Simulation summary

Formula & Symmetry & Functional & Average distance from the Fe site to its 5 nearest neighbors [angstrom] \\
\hline
Br$_5$FeLi$_2$ & #8 & DFT-PBEsol & 2.457 \\